Calculated properties

Formula	Space group	System	Method	Remark	Result
NbWTe4	P-6m2	-	PBE	-	DOS within ~0.4 eV of E_F 0.459 states/eV per atom
GaInSe3	R3c, rhombohedral	Ge_Ga defect, x_Ge = 12.5%	LDA	-	DOS within ~0.4 eV of E_F 0.111 states/eV per atom
Pt6ZrCaB	P4mm, tetragonal	-	PBEsol	-	DOS within ~0.4 eV of E_F 0.320 states/eV per atom
WNbSe4	P-6m2, hexagonal	P_Se defect (next to 3 W), x_P = 25%	SCAN	doubtful	DOS within ~0.4 eV of E_F 0.624 states/eV per atom
L10 NiFe	P4/mmm	neutral Ni-on-Fe antisite, 32-atom cell	PBEsol	-	DOS within ~0.4 eV of E_F 0.816 states/eV per atom; spin polarization near E_F -32.65 %; M_tot per cell 49.35 Bohr magnetons; maximum site-projected spin moment 2.637 Bohr magnetons
AuTlP2	R3m, rhombohedral	neutral P_Tl defect, supercell of 28 atoms	r2SCAN+rVV10	-	DOS within ~0.4 eV of E_F 0.472 states/eV per atom
Si2GeSn	R3m, rhombohedral	Sb_Sn defect, 1/7 substitution	PBE	doubtful	DOS within ~0.4 eV of E_F 0.175 states/eV per atom
W3TaSi3Ge	Pmm2, orthorhombic	-	PBEsol	-	DOS within ~0.4 eV of E_F 0.589 states/eV per atom